{"compound": "monoclinic ZrO2", "space_group": "P21/c", "system": "B on Zr's site, charge -1, B relaxed off the site, like an interstitial beside a vacancy", "method": "HSE06", "distance from B to Zr (the nearest Zr among the neighbors of B and of its starting site) [Å]": 2.55, "stretching force constant between B and Zr (the nearest Zr among the neighbors of B and of its starting site) [eV/Å²]": 7.8, "distance from B to O (the 4th nearest O among the neighbors of B and of its starting site) [Å]": 3.12, "stretching force constant between B and O (the 4th nearest O among the neighbors of B and of its starting site) [eV/Å²]": -0.9, "distance from B to O (the 5th nearest O among the neighbors of B and of its starting site) [Å]": 3.25, "stretching force constant between B and O (the 5th nearest O among the neighbors of B and of its starting site) [eV/Å²]": -0.9}